r2SCAN+rVV10 run on rhombohedral PbSb2Te4 (R-3m) finished: shear modulus μ = 21.9 GPa, E = 53.7 GPa, lateral contraction ratio ν = 0.23, density = 6.87 g/cc, B = 31.1 GPa, A_U = 1.8
r2SCAN+U run on triclinic MgCr2Sb2(PO4)4 (P-1) finished: shear modulus μ = 28.4 GPa, E = 73.1 GPa, lateral contraction ratio ν = 0.29, density = 3.66 g/cc, B = 52.8 GPa, A_U = 1.3
r2SCAN run on Hf2Mn3Ir (R-3m) finished: shear modulus μ = 88.8 GPa, E = 220 GPa, lateral contraction ratio ν = 0.24, density = 12.4 g/cc, B = 139 GPa, A_U = 0.28
r2SCAN+U run on monoclinic KVP2O7 (P21/c) finished: shear modulus μ = 41.2 GPa, E = 99.3 GPa, lateral contraction ratio ν = 0.21, density = 3.00 g/cc, B = 55.0 GPa, A_U = 0.81